First-principles data

| formula | system | functional | remark | log10 θ_mol,eq (fractional, non-reactive) at 250 °C |
|---|---|---|---|---|
| bare Ru(0001) slab | tetrakis(dimethylamido)hafnium adsorbed on a full inhibitor layer of ethanethiol (bound by EtSH → C2H5S* + ½ H2; 6.3 per nm²), less one molecule per cell,, supercell area 1.57 nm², p_gas = 10 Pa | transition-state theory on rev-vdW-DF2//r²SCAN+rVV10 | not checked against measurements; with estimated vibrations | -10.8 |
| surface-methylated a-SiO₂ mimicking SiOCH (per nm²: 2.8 Si-CH₃, 1.4 OH) with O-MoF₅* grafted by reaction of MoF₆ at O-H* (byproduct HF) | H2 adsorbed, supercell area 1.45 nm², p_gas = 10 Pa | transition-state theory on HSE06-D3(BJ)//r²SCAN+rVV10 | not checked against measurements; one patch of a glass that a learned potential made; the slab may have a lower form | -6.9 |
| a-HfO₂ with a surface OH coverage of 6.7 per nm² | methanethiol adsorbed, supercell area 1.19 nm², p_gas = 10 Pa | transition-state theory on r²SCAN+rVV10 | not checked against measurements; one patch of a glass that a learned potential made | -4.7 |
| amorphous Si₃N₄ with 4.3 NH₂ and 4.3 NH per 100 Å² of surface | tetrakis(tert-butoxo)hafnium adsorbed on a full inhibitor layer of butanal (bound by butanal → C4H8O*; 0.9 per nm²), supercell area 1.16 nm², p_gas = 10 Pa | transition-state theory on optB88-vdW//r²SCAN+rVV10 | not checked against measurements; crowded by its periodic images; one patch of a glass that a learned potential made; the slab has a lower form; with estimated vibrations | -0.3 |
| bare W(110) | Mo(C6H6)2 adsorbed on a full inhibitor layer of butanethiol (bound by BuSH → C4H9* + S* + ½ H2; 2.7 per nm²), 1.48 nm² cell, gas at 10 Pa | transition-state theory on rev-vdW-DF2//r²SCAN+rVV10 | not checked against measurements; a structure isn't fully relaxed; with estimated vibrations | -6.8 |
| clean TiN(100) surface | bis(cyclopentadienyl)ruthenium adsorbed on a full inhibitor layer of butanal (bound by butanal → C4H7O* + ½ H2; 5.6 per nm²), supercell area 1.78 nm², p_gas = 10 Pa | transition-state theory on r²SCAN+rVV10 | not checked against measurements; with estimated vibrations | -7.2 |
| amorphous Al2O3 with 7.2 OH per nm² | bis(ethylbenzene)molybdenum adsorbed on a full inhibitor layer of acetylacetone (enol) (bound by Hacac + OH* → C5H7O2* + H2O; 3.6 per nm²), less one molecule per cell,, 1.11 nm² cell, gas at 10 Pa | transition-state theory on r²SCAN+rVV10 | not checked against measurements; crowded by its periodic images; one patch of a glass that a learned potential made; the slab has a lower form; with estimated vibrations | -8.0 |
| bare Cu(111) | RuO4 adsorbed on a full inhibitor layer of ethanol (bound by EtOH → C2H5O* + ½ H2; 4.7 per nm²), 1.48 nm² cell, gas at 10 Pa | transition-state theory on optB88-vdW//r²SCAN+rVV10 | not checked against measurements; the inhibitors move aside, over an unknown barrier; with estimated vibrations | 0.0 |
| AlN(0001) with every outermost Al atom capped, 75% by NH₂ and 25% by NH₃ | 3-hexyne adsorbed, supercell area 1.00 nm², p_gas = 10 Pa | transition-state theory on rev-vdW-DF2//r²SCAN+rVV10 | not checked against measurements; the polar slab has an unscreened field | -8.8 |